[HSE06] SiO2/Si0.75Ge0.25(110) strained to Si, Si dangling bond (backed by three Si, a centre of the Pb family) with added F near the interface, 1.0 Å from interface 1 on the Si0.75Ge0.25 side (remark: one site in one model; shallow levels aren't counted; a lower structure may be missing): charge state stable throughout the band gap of Si0.75Ge0.25 = 0.00 e
[TASK] an O vacancy near the interface of HfO2/SiO2 on Si0.75Ge0.25(001) strained to Si, 2.2 Å into the amorphous SiO2 from interface 1, the upper (001) face of Si0.75Ge0.25 against SiO2, at a site bonded to 2 Si (remark: one site in one model; shallow levels aren't counted): charge state stable throughout the band gap of Si0.75Ge0.25 = 0.00 e